Calculated properties

| Formula | Space group | System | Method | Remark | Result |
|---|---|---|---|---|---|
| V_O + H + F complex near the a-HfO2/a-InGaZn4O7 interface | - | at a depth of 0.6 Å in amorphous InGaZn4O7 from interface 1 | HSE06 | one site in one model; a nearby site is lower; a lower state of another sort isn't counted; includes a wider rearrangement of the stack; a lower structure may be missing; not checked against measurements | binding energy (positive if bound) relative to a free H atom and a free F atom (charge +2 before and after) 7.93 eV; binding energy (positive if bound) relative to a free H atom and a free F atom (Fermi level at the VBM of amorphous InGaZn4O7) 7.93 eV; binding energy (positive if bound) relative to a free H atom and a free F atom (Fermi level at mid-gap of amorphous InGaZn4O7) 7.93 eV; binding energy (positive if bound) relative to a free H atom and a free F atom (Fermi level at the CBM of amorphous InGaZn4O7) 7.93 eV |
| 4H-SiC | P63mc | B on C's site next to O on C's site, 4H polytype, charge 0, spin 1/2, on the hexagonal site of C and the quasi-cubic site of C, about Cs symmetry, nucleus: Si with 4 C at 1.86 to 1.89 Å, 2.9 Å from the atom with the most spin, mean of 2 alike | r2SCAN on HSE06 geometries | - | spin density integrated over the atom's Voronoi cell 0.025 electrons |
| greenockite (cadmium(II) sulfide) | - | point defect Mo(i), each chemical potential set to the energy per atom of the pure element | r2SCAN+rVV10 with HSE06 band edges | a lower state may be missing; an unsure finite-size correction; not checked against measurements | formation energy for E_F in the middle of the band gap 2.61 eV; energetically most favorable charge state, Fermi level halfway between VBM and CBM 3 e |
| first intermediate in the aqueous cleavage of the Si-N bond of Si(NH2)2(OH)-NHSiH3 (a cluster model of silicon nitride) by water | - | 3 further explicit waters, in pure water, associative path; at this point: adduct | B3LYP-D4/C-PCM | - | Si–N_LG distance (LG: leaving group) 1.744 Å |
| amorphous Si3N4 with 4.3 NH2 and 4.3 NH per nm² | - | reaction N-H* + Ru(C6H6)(chd) → N-Ru(C6H6)(chd·H)* (Ru(C6H6)(chd) = (benzene)(1,3-cyclohexadiene)ruthenium) at a full inhibitor layer of acetic acid (bound by AcOH + NH2* → C2H3O2* + NH3; 4.3 per nm²), less one molecule per cell,, 1.16 nm² cell, gas at 10 Pa | transition-state theory on rev-vdW-DF2//r2SCAN+rVV10 | not checked against measurements; a spectator ligand has slipped on or left its metal; its edge-sharing tetrahedra may be unusually reactive; one patch of a glass that a learned potential made; the slab has a lower form; with estimated vibrations | Arrhenius activation energy of the reaction from the adsorbed state at 250 °C 1.96 eV; log10(k/s⁻¹) from the adsorbed state at 250 °C -5.6; common logarithm of the rate coefficient for the reverse process (per second) at 250 °C 7.6; lg(r_f / s⁻¹) per site, reverse reaction excluded, T = 250 °C -13.5 |
| bare (001) surface of C54-TiSi2 | - | F atom (bonded to B, and to Ti of the surface; one of 2 alike) of intact adsorbed BF3, surface coverage 0.64 nm⁻² | r2SCAN on r2SCAN+rVV10 geometries | the thin slab distorts; the surface is metastable, as it has a lower form | ground-state Bader charge of F -0.84 e; final-state partial charge on F from Bader analysis, including the charge of the core hole -0.07 e; core-hole-induced increase in the adsorbate's Bader electron count (overestimates CT) 0.47 |
| Mo(cyclo[CCHCHCHCH])Cp adsorbed on Si-terminated tetragonal MoSi2(112) | - | - | optB88-vdW//rev-vdW-DF2 | the same calculation in rev-vdW-DF2 missed its lab check; some starts fell apart, so it may be short-lived | formation energy with Mo(s), CH4(g) and H2(g) as reference states 9.78 eV |
| amorphous In-Ga-Zn oxide (In:Ga:Zn = 1:3:6) | - | Zn atom (bonded to 3 O; to 4 O without the defect; 2.35 Å from the defect) at an O vacancy holding one H (charge +1; as H on metal; the missing O was bonded to 1 Ga and 2 Zn; nearest metals Ga at 1.8 Å, Zn at 1.9 Å, Zn at 2.3 Å, Zn at 2.6 Å and Ga at 3.3 Å) | HSE06 on r2SCAN geometries | such values missed their lab check; a learned potential made the glass | ⁶⁷Zn NQCC (C_Q) 52.5 MHz |
| hexagonal Zr-Rh-Ga compound ZrRhGa | P-62m | DFT-r2SCAN optimised crystal structure | r2SCAN + Boltzmann transport with a constant mean free path | not checked against measurements | three-axis average of the transverse orbital MR at a field-mean free path product of 100 T nm 1.5 %; three-axis average of the transverse orbital MR at a field-mean free path product of 1000 T nm 43 %; orbital Δρ_∥/ρ_0 averaged over three axes at Bℓ = 100 T·nm 0.52 %; orbital Δρ_∥/ρ_0 averaged over three axes at Bℓ = 1000 T·nm 13 % |
| WF6 adsorbed on bare MgO(100) | - | coverage 0.71 per nm², intact | r2SCAN+rVV10 | not checked against measurements; a bond of the surface opens | E_ad (negative values indicate attraction to the surface) -2.30 eV |
| YAl3N4 | Cm | Ta on Al's site, an ordered alloy, on the 2a site with 4 N neighbours at a mean 1.95 Å | HSE06 | spin-orbit coupling matters here, and is left out; less sure for a partly filled d or f shell; a charge may not be stable; the host's gap may be too narrow | acceptor level (0/-) above E_v 3.69 eV; acceptor level (0/-) below E_c 0.05 eV |
| H interstitial defect in amorphous Ga2O3 | - | q = +1, O–H group with O–Ga = 1.88, 1.94 Å and H···O = 1.94 Å to the next O | r2SCAN | a learned potential made the glass; this method's wavenumbers just missed their lab check | O-H stretching frequency in the harmonic approximation 3538 cm⁻¹; length of the O–H bond 0.976 Å; net charge on H by Bader partitioning 0.62 e |
| a-TiO2 with an OH site density of 4.1 sites/nm² | - | reaction [C4H10O3P]* + Ru(tmm)(CO)3 → [C4H10O3P]Ru(tmm)(CO)2* + CO (Ru(tmm)(CO)3 = tricarbonyl(trimethylenemethane)ruthenium) at a full inhibitor layer of butylphosphonic acid (bound by BuPO3H2 + OH* → PC4H10O3* + H2O; 3.4 per nm²), less one molecule per cell,, 1.46 nm² supercell, gas pressure 10 Pa | transition-state theory on rev-vdW-DF2//r2SCAN+rVV10 | not checked against measurements; a lower path may exist; a spectator ligand has slipped on or left its metal; from a constrained structure, not a true saddle; one patch of a glass that a learned potential made; the constraint may raise the top; the reference layer relaxed to a lower form; the true top may be higher; with estimated vibrations | Arrhenius activation energy of the reaction from the adsorbed state at 250 °C 1.90 eV; log10(k/s⁻¹) from the adsorbed state at 250 °C -5.6; log10 of the reactive uptake coefficient at 250 °C -19.7 |
| the gas-phase dissociative ionization e⁻ + SnMe3(NMe2) → SnMe3 + NMe2⁺ + 2 e⁻ | - | - | r2SCAN-D4//ωB97X-D3(BJ) | not checked against measurements; a ground state's spin is unsure; the ion is taken intact, though it has a lower isomer | thermochemical threshold E_th(0 K) 11.03 eV |
| (2×2) phase of fcc-site O on Ir(111) at 1/4 ML coverage | - | surface Ir atom (bonded to 9 Ir, and to F of the adsorbate; 1.2 Å below the adsorbate-free surface's top heavy atom) beside intact adsorbed ClF3, surface coverage 0.98 nm⁻² | PBEsol ΔSCF on r2SCAN+rVV10 geometries | its lab check passed, but had no case like this; partly dissociated, with a bond stretched by over 18%; at best metastable, as a reacted form is lower | Ir 4f7/2 core-electron binding energy (CEBE) from E_F on a scale anchored to one measured line 60.61 eV; XPS chemical shift of Ir 4f7/2 from the substrate component -0.20 eV |
| gallium(III) arsenide (GaAs) | - | (B(Ga) + O(As)) complex, lowest-energy configuration for each charge state | HSE06 | - | formation enthalpy change ΔH_f of the defect (q = -1, E_F = E_VBM) at -1.5% hydrostatic volumetric strain -192 meV; formation enthalpy change ΔH_f of the defect (q = -1, E_F = E_VBM) at +1.5% hydrostatic volumetric strain 167 meV; strain-induced change in formation energy of the defect in charge state -1 with the Fermi level at the valence band maximum, most favourable orientation, (001) biaxial strain of -2% -775 meV; strain-induced change in formation energy of the defect in charge state -1 with the Fermi level at the valence band maximum, most favourable orientation, (001) biaxial strain of +2% -72 meV; change in defect formation energy at -1% strain under uniaxial stress along [110] for charge state -1, most favorable orientation, Fermi level at the VBM -282 meV; change in defect formation energy at +1% strain under uniaxial stress along [110] for charge state -1, most favorable orientation, Fermi level at the VBM -36 meV |